{"formula": "adsorbate-free Si(100) with buckled Si-Si dimers in a p(2×2) arrangement", "case": "surface Si atom (bonded to 3 Si, and to I of the adsorbate; 0.4 Å below the adsorbate-free surface's top heavy atom; one of 3 alike) beside intact adsorbed TiI4, coverage 0.85 per nm²", "xc": "r²SCAN+rVV10", "remark": "at best metastable, as a reacted form is lower", "shortest bond length Si-Si [Å]": 2.34, "longest bond length Si-Si [Å]": 2.39, "bond length Si-I (to the adsorbate) [Å]": 2.61}